Relaxed structures from a DFT study of an O vacancy near the interface of amorphous Al2O3 on ZnO(11-20)

They can include metastable forms and reference structures, such as a clean host or a free molecule. Learned potentials proposed many of the starting structures, and made any amorphous part.

A periodic cell (Al100O277Zn128, charge +2), relaxed in HSE06:
505
Lattice="11.2082 10.4233 0 -11.2082 10.4233 0 0 0 24.4161" pbc="T T T"
Zn -3.694 13.169 0.247
Zn 7.556 13.129 0.266
O -7.238 7.181 0.492
O 3.95 7.193 0.502
O -1.59 1.774 0.578
Zn 3.835 5.186 0.628
O -3.652 10.061 0.584
O 7.564 10.068 0.59
Zn -1.657 10.243 0.592
Zn 9.553 10.227 0.587
O -1.496 12.188 0.588
Zn 3.862 15.601 0.593
O -3.644 4.61 0.704
O -3.655 15.07 0.705
O 1.893 15.073 0.746
Zn 1.859 2.634 0.786
O 1.869 4.646 0.778
O -1.748 7.298 0.784
Zn 2.017 7.949 0.81
Zn 7.641 7.946 0.814
Zn -3.582 7.966 0.825
O -9.195 9.825 0.79
O 2.013 9.846 0.81
O -7.429 12.511 0.832
O 3.803 12.535 0.824
Zn 1.888 13.079 0.804
O -1.728 17.719 0.825
Zn 2.006 18.347 0.76
Zn -1.889 5.256 0.871
Zn -7.453 10.504 0.929
Zn 3.758 10.528 0.928
Zn -1.888 15.69 0.92
Zn -0.867 2.542 2.249
O -4.484 12.526 2.188
O 6.719 12.517 2.2
O -0.81 4.548 2.341
O 4.734 4.666 2.293
Zn -4.553 5.211 2.254
O -4.516 7.216 2.347
O 6.688 7.224 2.349
Zn -6.373 7.816 2.257
Zn 4.837 7.83 2.265
O -6.326 9.807 2.332
O -0.824 9.781 2.332
O 4.873 9.817 2.335
O 10.389 9.792 2.332
Zn -10.165 10.411 2.335
Zn -4.48 10.573 2.301
Zn 6.73 10.565 2.302
Zn -0.845 12.969 2.269
O 4.74 15.092 2.276
Zn -4.564 15.646 2.265
O 1.03 1.98 2.378
O 1.116 7.198 2.434
Zn -0.744 7.824 2.404
Zn 1.034 10.421 2.353
O 1.054 12.41 2.386
Zn -6.329 13.122 2.384
Zn 4.884 13.125 2.394
O -0.791 14.967 2.359
O 1.132 17.625 2.418
Zn -0.724 18.258 2.42
Zn 1.026 5.243 2.487
Zn 1.048 15.673 2.458
O -1.734 1.975 3.92
O -3.621 4.605 3.926
O -7.29 7.215 3.903
O 3.906 7.218 3.904
O -3.59 9.802 3.893
O 7.617 9.802 3.897
O -7.3 12.4 3.936
O -1.725 12.393 3.93
O 3.905 12.404 3.942
Zn -3.585 13.055 3.855
Zn 7.613 13.054 3.858
O -3.613 15.028 3.921
Zn 3.879 15.659 3.949
Zn 2.028 2.577 3.965
O 2.022 4.561 4.01
Zn -1.748 5.176 3.983
Zn 3.873 5.239 3.959
O -1.715 7.161 3.985
Zn -3.584 7.815 3.967
Zn 2.04 7.847 4.032
Zn 7.628 7.816 3.966
O -9.173 9.814 3.969
O 2.024 9.818 3.986
Zn -7.298 10.412 3.955
Zn -1.722 10.413 3.96
Zn 3.901 10.418 3.959
Zn 9.484 10.418 3.954
Zn 2.028 13.009 3.991
O 2.026 14.991 4.001
Zn -1.738 15.604 3.991
O -1.713 17.586 3.988
Zn 2.051 18.266 4.018
Zn -0.781 2.567 5.535
Zn -4.487 10.402 5.543
Zn 6.707 10.403 5.537
O -4.487 12.385 5.511
O 6.705 12.385 5.508
Zn -4.512 15.616 5.549
O 1.089 1.949 5.577
O -0.781 4.55 5.588
O 4.821 4.571 5.558
Zn -4.516 5.193 5.555
Zn 1.084 5.181 5.625
O -4.498 7.173 5.594
O 1.101 7.162 5.631
O 6.7 7.172 5.588
Zn -6.364 7.795 5.551
Zn -0.775 7.78 5.598
Zn 4.837 7.797 5.552
O -6.356 9.772 5.553
O -0.783 9.762 5.581
O 4.837 9.774 5.561
O 10.428 9.764 5.571
Zn -10.121 10.393 5.582
Zn 1.083 10.4 5.603
O 1.095 12.378 5.607
Zn -6.354 13.012 5.55
Zn -0.778 12.99 5.552
Zn 4.84 13.014 5.562
O -0.774 14.97 5.589
O 4.819 14.997 5.559
Zn 1.091 15.602 5.624
O 1.107 17.584 5.616
Zn -0.768 18.205 5.595
O 7.643 9.742 7.148
Zn -3.543 12.97 7.136
Zn 7.647 12.972 7.125
O -3.564 14.95 7.149
O -1.694 1.919 7.169
Zn 2.052 2.557 7.168
O -3.568 4.531 7.16
O 2.037 4.536 7.229
Zn -1.697 5.143 7.228
Zn 3.902 5.171 7.187
O -7.287 7.148 7.181
O -1.689 7.126 7.227
O 3.907 7.149 7.181
Zn -3.556 7.767 7.211
Zn 2.037 7.774 7.246
Zn 7.648 7.766 7.202
O -9.164 9.744 7.184
O -3.554 9.743 7.158
O 2.025 9.752 7.215
Zn -7.297 10.376 7.161
Zn -1.687 10.36 7.231
Zn 3.895 10.383 7.168
Zn 9.51 10.358 7.212
O -1.676 12.341 7.195
O -7.286 12.361 7.164
O 3.908 12.364 7.174
Zn 2.038 12.985 7.223
O 2.034 14.964 7.237
Zn -1.692 15.568 7.225
Zn 3.9 15.591 7.193
O -1.695 17.551 7.212
Zn 2.049 18.187 7.231
O 1.125 1.907 8.792
Zn -0.752 2.505 8.778
O 4.843 4.527 8.81
Zn -4.495 5.142 8.769
Zn 1.106 5.13 8.846
O 6.72 7.121 8.846
Zn -0.746 7.737 8.831
Zn -6.341 7.754 8.793
Zn 4.855 7.762 8.79
O -6.34 9.73 8.758
O 4.842 9.735 8.77
Zn -10.109 10.344 8.793
Zn -4.464 10.339 8.795
Zn 6.718 10.338 8.775
Zn 1.096 10.37 8.834
O -4.449 12.324 8.783
O 6.727 12.322 8.757
Zn -0.738 12.936 8.813
Zn -6.305 12.969 8.75
Zn 4.868 12.973 8.771
O -0.757 14.917 8.844
O 4.841 14.955 8.819
Zn -4.49 15.567 8.755
Zn -0.738 18.154 8.81
O -0.76 20.134 8.839
O -0.755 4.488 8.856
O -4.471 7.12 8.861
O 1.126 7.108 8.892
O -0.761 9.712 8.865
O 1.144 12.351 8.874
Zn 1.11 15.545 8.874
O 1.133 17.532 8.869
Zn 2.12 2.522 10.339
Zn -7.301 10.353 10.341
Zn 7.693 12.911 10.336
O -3.551 14.902 10.335
O -1.662 1.81 10.399
O -3.547 4.47 10.351
Zn 3.929 5.135 10.426
O -7.242 7.103 10.431
O 3.944 7.108 10.426
Zn 7.691 7.7 10.445
O -9.154 9.691 10.376
O -3.517 9.668 10.382
O 2.029 9.704 10.424
O 7.675 9.665 10.352
Zn 3.884 10.372 10.357
O -7.226 12.346 10.374
O 3.974 12.356 10.404
Zn -3.478 12.921 10.372
Zn 3.911 15.545 10.44
O -1.651 17.487 10.423
O 2.051 4.508 10.483
Zn -1.676 5.056 10.503
O -1.648 7.047 10.455
Zn -3.513 7.705 10.464
Zn 2.086 7.749 10.471
Zn 9.549 10.231 10.525
O -1.622 12.245 10.451
Zn 2.102 12.964 10.488
O 2.035 14.959 10.517
Zn -1.671 15.492 10.495
Zn 2.097 18.142 10.454
Zn -1.641 10.252 10.559
O -6.29 9.712 11.91
O 4.906 9.73 11.917
O 1.215 1.762 11.972
Zn -0.683 2.341 11.977
Zn -4.41 5.049 12.02
Zn 6.8 10.206 12.047
O 6.795 12.246 12.022
Zn -0.591 12.792 12.022
Zn -6.297 12.908 12.024
Zn -4.407 15.503 12.002
O -0.686 4.323 12.137
Zn 1.133 5.098 12.122
Zn -0.758 7.615 12.099
Zn -6.322 7.716 12.06
Zn 4.868 7.74 12.051
Zn -10.038 10.167 12.08
Zn -4.394 10.208 12.082
O -4.413 12.246 12.051
Zn 4.878 12.899 12.069
O -0.69 14.766 12.093
O -6.329 14.923 12.111
O 4.891 14.925 12.114
Zn -0.755 18.03 12.084
O 6.719 7.06 12.227
O -0.697 9.587 12.237
Zn 1.187 10.236 12.16
O 1.295 12.211 12.156
Zn 1.148 15.522 12.243
O 1.221 17.598 12.249
O -0.708 20.021 12.206
O -4.464 7.032 12.251
O 1.202 7.11 12.284
O -3.213 14.554 13.144
O -3.208 4.115 13.191
O -3.139 9.221 13.201
O 8.066 9.254 13.176
O -8.57 9.441 13.23
O 2.65 9.395 13.229
O -1.996 16.926 13.194
O -1.947 6.483 13.283
O -7.534 12.028 13.295
Al 2.086 2.324 13.418
O 2.436 4.15 13.428
O 3.749 6.77 13.389
O -1.92 11.956 13.435
O 3.721 12.021 13.389
Al 7.747 12.84 13.411
Al -3.463 12.876 13.445
O 2.462 14.595 13.425
O 3.748 17.212 13.416
Al -7.06 10.327 13.462
Al 4.139 10.31 13.494
O 9.321 11.976 13.454
Al 4.005 5.025 13.611
Al -3.35 7.524 13.586
Al 7.847 7.555 13.559
Al 2.289 7.744 13.607
Al -1.559 15.247 13.647
Al 3.995 15.455 13.606
Al 2.29 18.199 13.592
Al -1.565 4.78 13.703
Al 2.168 12.816 13.742
Al -1.643 9.94 13.925
Al 9.576 9.937 13.918
O 0.683 2.791 14.375
O -5.692 10.022 14.437
O 0.576 13.281 14.39
O 0.219 15.979 14.352
O 0.174 5.455 14.495
O 5.51 9.958 14.451
O -0.13 0.252 14.632
O -0.145 10.679 14.642
O -4.461 12.449 14.823
O 6.728 12.42 14.776
O -1.269 18.748 14.834
Al -0.751 1.95 14.909
O -1.29 8.33 14.884
Al -0.83 12.375 14.856
O -6.426 14.59 14.907
O 4.928 14.702 14.897
Al 1.453 4.33 15.063
O 1.324 8.109 15.096
O -1.689 14.14 15.081
O 1.379 18.565 15.116
O -1.683 3.644 15.15
Al -0.089 7.05 15.163
Al -0.043 17.501 15.167
O -3.72 7.268 15.333
O 7.51 7.306 15.307
Al 1.278 14.766 15.3
Al -4.454 10.723 15.386
Al 6.76 10.676 15.363
O 8.511 10.35 15.506
O -2.694 10.397 15.518
O 2.736 5.643 15.65
Al -10.224 9.884 15.739
Al 0.959 9.855 15.735
O 2.727 15.981 15.723
O 2.393 10.784 15.764
O -8.882 10.949 15.786
O 2.53 13.412 15.805
Al 6.108 13.64 15.94
Al -5.159 13.633 15.957
O 2.181 3.288 16.349
O -6.292 7.74 16.294
O 4.954 7.712 16.347
Al -2.277 7.796 16.272
Al 3.761 14.6 16.285
O -4.455 15.281 16.257
Al -2.244 18.192 16.252
Al 3.691 4.206 16.373
O -4.341 4.828 16.359
Al -5.003 6.526 16.382
Al 6.306 6.557 16.413
O -1.173 1.745 16.636
O -1.108 12.257 16.615
O -0.91 17.071 16.639
O -0.925 6.626 16.675
Al -2.21 3.155 16.762
Al -1.234 14.017 16.782
Al 3.132 11.94 16.877
O -6.668 13.103 16.909
O 0.361 14.8 16.875
Al 3.423 6.795 16.983
O 6.301 10.442 17.044
Al -8.166 12.011 16.983
O 4.666 13.15 16.981
Al 3.409 17.197 16.974
O -4.922 10.516 17.063
Al 9.412 10.501 17.097
Al -1.785 10.625 17.087
O 7.366 12.955 17.161
O -0.122 20.134 17.231
O -0.135 9.754 17.252
O -4.031 13.174 17.358
O 4.438 5.391 17.542
O 4.559 15.84 17.467
O 8.679 8.774 17.648
Al 5.013 9.14 17.631
Al -6.234 9.176 17.615
O 1.698 6.908 17.74
O -2.538 8.81 17.65
O 1.719 17.265 17.737
O -7.342 10.513 17.87
O 3.932 10.514 17.868
Al -3.828 14.983 17.894
O -4.111 6.7 18
Al 0.178 16.351 17.986
O -4.023 17.012 17.982
O -2.222 4.36 18.081
Al -3.874 4.926 18.055
Al 0.103 6.221 18.091
O -2.061 14.847 18.125
Al 7.011 11.578 18.223
Al -4.223 11.69 18.242
O -7.337 7.913 18.4
O 3.868 7.914 18.435
O 2.144 12.052 18.459
O 8.665 11.111 18.641
O -2.565 11.163 18.63
O -9.052 12.062 18.614
O 0.231 4.649 18.816
Al 7.577 8.08 18.867
Al -3.664 8.211 18.861
Al -0.083 9.138 18.927
O 2.762 14.606 18.851
Al -0.086 19.458 18.89
Al 4.482 14.885 19.001
O 2.775 4.216 19.083
Al 4.5 4.558 19.119
O 6.144 9.119 19.14
O -5.108 9.183 19.138
Al 1.3 13.511 19.11
O -0.532 17.744 19.13
Al 1.313 3.112 19.17
O -0.572 7.43 19.212
Al 2.371 7.678 19.203
Al 2.843 10.604 19.219
O 6.245 14.535 19.159
O -4.963 14.631 19.245
Al 2.366 18.085 19.16
O -9.571 9.244 19.343
Al -8.383 10.565 19.261
O -0.33 2.378 19.447
O 1.649 9.277 19.363
O -0.36 12.836 19.359
O 0.362 15.19 19.384
Al -1.286 3.914 19.575
Al -1.262 14.401 19.724
O -4.94 11.94 19.933
O 6.272 11.894 19.877
Al -1.543 11.734 20.097
Al 9.688 11.673 20.119
O 10.391 9.946 20.213
O -0.833 10.017 20.239
O -2.579 2.763 20.259
O -2.579 13.229 20.303
O -3.109 7.767 20.448
O 2.094 6.599 20.49
O 8.147 7.741 20.487
Al -5.496 10.307 20.468
Al 5.726 10.259 20.453
Al 6.968 13.536 20.476
Al -4.245 13.594 20.524
O 2.201 17.066 20.494
O -7.284 10.32 20.687
O 3.93 10.336 20.663
O 4.226 15.143 20.749
Al 2.362 15.245 20.685
Al -1.411 17.403 20.659
Al 2.479 4.816 20.85
O -1.643 5.224 20.782
Al -1.483 7.011 20.753
O 4.281 4.762 20.881
O 1.773 13.501 20.87
O -1.729 15.673 20.896
O 1.624 3.204 20.983
O -4.293 4.411 21.712
O -0.152 7.646 21.787
O -4.553 9.679 21.822
O 6.656 9.671 21.829
O -4.287 14.83 21.818
O -0.157 18.071 21.766
O -1.089 1.163 21.989
Al -0.319 10.023 21.991
O -9.818 10.614 22.016
O 1.396 10.638 22.046
O -1.048 11.676 21.984
Al -0.318 20.357 21.971
O -5.736 6.849 22.112
Al -4.11 7.807 22.076
Al 7.121 7.809 22.114
Al 5.32 15.511 22.072
Al 1.619 17.529 22.149
Al 1.626 1.993 22.221
Al 5.366 5.108 22.197
O 5.484 6.865 22.159
Al 1.618 7.144 22.17
Al 1.665 12.441 22.214
Al 3.153 10.154 22.343
Al -2.479 4.928 22.397
Al -8.069 10.132 22.355
O 1.875 15.711 22.374
O 1.983 5.362 22.495
O -8.262 8.291 22.526
O 2.957 8.309 22.494
Al -2.526 15.387 22.502
O -2.634 6.806 22.608
O -7.908 12.042 22.692
O 3.321 12.036 22.708
O -2.701 17.239 22.762
O -2.393 3.331 23.065
O -2.414 13.757 23.131
Al -1.09 2.274 23.371
Al -6.613 7.933 23.386
Al 4.594 7.954 23.404
O -1.04 9.267 23.43
Al -1.067 12.748 23.391
O 0.67 2.714 23.543
O -0.858 5.35 23.541
Al -0.947 7.412 23.541
O 0.698 13.253 23.501
O -6.531 14.599 23.548
O 4.673 14.608 23.47
O -1.014 19.654 23.453
O -6.67 9.819 23.564
O 4.529 9.835 23.566
Al -4.832 10.177 23.591
Al 6.378 10.181 23.602
O -5.078 12.007 23.617
O 6.149 12.012 23.611
O -0.884 15.76 23.579
Al -0.959 17.797 23.552
Al -6.648 12.823 23.672
Al 4.585 12.837 23.659
Al 0.883 5.18 23.821
O -4.778 8.243 23.761
O 6.407 8.276 23.797
Al 0.866 15.507 23.764
O 0.883 7.055 23.939
O 0.894 17.417 23.904
